Computed values

formula	functional	shortest Al_ads–Al_surf distance [Å]	shortest adsorbate-to-substrate Cl–Al bond distance [Å]	length of the Al–Cl bond in the adsorbed state [Å]	length of the Al–H bond in the adsorbed state [Å]
AlHCl$_{2}$ on Al-terminated Ni$_{2}$Al$_{3}$(10$\bar{1}$1)	rev-vdW-DF2	2.54	2.38	2.35	1.59